Simulation summary

At the PBEsol level, disorder due to antisite defects in V3Si (Pm-3n, no. 223) (S_LRO = 0.75, versus 1 for the ordered crystal and 0 for random site occupancy) shows a root-mean-square displacement of atoms from their ideal lattice positions of 0.05 angstrom and a largest principal strain against the perfect crystal at equal volume (in any cell, uncertain by up to 2 points) of 0.2 %. According to PBEsol, randomly located palladium vacancy defects (V_Pd) in Pd2Si (P-62m, no. 189) (5.8 defects per 100 lattice sites, i.e. 9% of the Pd sublattice) (remark: part may come from the host's own distortion; a cell changed shape, which a film might not allow) has a root-mean-square displacement of atoms from their ideal lattice positions of 0.13 angstrom and a largest principal strain against the perfect crystal at equal volume (in any cell, uncertain by up to 2 points) of 4.1 %. At the PBEsol level, O randomly substituted for C in WC (P-6m2, no. 187) (11.8 defects per 100 lattice sites, i.e. 24% of the C sublattice) shows a root-mean-square displacement of atoms from their ideal lattice positions of 0.11 angstrom and a largest principal strain against the perfect crystal at equal volume (in any cell, uncertain by up to 2 points) of 1.5 %. According to PBEsol, P randomly substituted for Si in MoSi2 (I4/mmm, no. 139) (3.2 defects per 100 lattice sites, i.e. 5% of the Si sublattice) has a root-mean-square displacement of atoms from their ideal lattice positions of 0.02 angstrom and a largest principal strain against the perfect crystal at equal volume (in any cell, uncertain by up to 2 points) of 0.1 %. At the PBEsol level, randomly placed Ca vacancies in Al4Ca (I4/mmm) (6.0 per 100 lattice sites, or 30% of the Ca sites) (remark: a cell changed shape, which a film might not allow) shows a root-mean-square displacement of atoms from their ideal lattice positions of 0.11 angstrom and a largest principal strain against the perfect crystal at equal volume (in any cell, uncertain by up to 2 points) of 3.7 %. At the PBEsol level, randomly placed Al atoms on Ti sites in Al3Ti (I4/mmm) (D022 structure, 3.1 per 100 lattice sites, or 12% of the Ti sites) shows a root-mean-square displacement of atoms from their ideal lattice positions of 0.05 angstrom and a largest principal strain against the perfect crystal at equal volume (in any cell, uncertain by up to 2 points) of 1.4 %. At the PBEsol level, Ru randomly substituted for Al in RuAl (Pm-3m, no. 221) (6.1 defects per 100 lattice sites, i.e. 12% of the Al sublattice) shows a root-mean-square displacement of atoms from their ideal lattice positions of 0.06 angstrom and a largest principal strain against the perfect crystal at equal volume (in any cell, uncertain by up to 2 points) of 0.5 %. At the PBEsol level, randomly located aluminum vacancy defects (V_Al) in PtAl (P213, no. 198) (6.2 defects per 100 lattice sites, i.e. 12% of the Al sublattice) shows a root-mean-square displacement of atoms from their ideal lattice positions of 0.07 angstrom and a largest principal strain against the perfect crystal at equal volume (in any cell, uncertain by up to 2 points) of 0.2 %. At the PBEsol level, Au randomly substituted for Al in AuAl (P21/m, no. 11) (6.0 defects per 100 lattice sites, i.e. 12% of the Al sublattice) (remark: the perfect host distorts too; a cell changed shape, which a film might not allow) shows a root-mean-square displacement of atoms from their ideal lattice positions of 0.17 angstrom and a largest principal strain against the perfect crystal at equal volume (in any cell, uncertain by up to 2 points) of 3.5 %. At the PBEsol level, C randomly substituted for N in ZrN (Fm-3m, no. 225) (12.0 defects per 100 lattice sites, i.e. 24% of the N sublattice) shows a root-mean-square displacement of atoms from their ideal lattice positions of 0.02 angstrom and a largest principal strain against the perfect crystal at equal volume (in any cell, uncertain by up to 2 points) of 0.2 %. At the PBEsol level, Si randomly substituted for Rh in Rh (Fm-3m, no. 225) (c = 5.8/100 per lattice site) shows a root-mean-square displacement of atoms from their ideal lattice positions of 0.04 angstrom and a largest principal strain against the perfect crystal at equal volume (in any cell, uncertain by up to 2 points) of 0.2 %. According to PBEsol, randomly placed P atoms on Si sites in NiSi (Pnma) (12.0 per 100 lattice sites, or 24% of the Si sites) has a root-mean-square displacement of atoms from their ideal lattice positions of 0.05 angstrom and a largest principal strain against the perfect crystal at equal volume (in any cell, uncertain by up to 2 points) of 1.2 %. At the PBEsol level, antisite disorder in Pd2Al3 (P-3m1) (long-range order parameter 0.00, where 1 is ordered and 0 random) (remark: the lattice partly rebuilt itself on relaxing; a cell changed shape, which a film might not allow; not fully relaxed) shows a root-mean-square displacement of atoms from their ideal lattice positions of 1.07 angstrom and a largest principal strain against the perfect crystal at equal volume (in any cell, uncertain by up to 2 points) of 6.4 %. According to PBEsol, randomly located silicon vacancy defects (V_Si) in TiSi (Pnma, no. 62) (6.2 defects per 100 lattice sites, i.e. 12% of the Si sublattice) has a root-mean-square displacement of atoms from their ideal lattice positions of 0.07 angstrom and a largest principal strain against the perfect crystal at equal volume (in any cell, uncertain by up to 2 points) of 1.0 %. According to PBEsol, disorder due to antisite defects in CuAl (C2/m, no. 12) (S_LRO = 0.76, versus 1 for the ordered crystal and 0 for random site occupancy) has a root-mean-square displacement of atoms from their ideal lattice positions of 0.15 angstrom and a largest principal strain against the perfect crystal at equal volume (in any cell, uncertain by up to 2 points) of 0.9 %. At the PBEsol level, O randomly substituted for C in TiC (Fm-3m, no. 225) (2.9 defects per 100 lattice sites, i.e. 6% of the C sublattice) shows a root-mean-square displacement of atoms from their ideal lattice positions of 0.02 angstrom and a largest principal strain against the perfect crystal at equal volume (in any cell, uncertain by up to 2 points) of 0.1 %.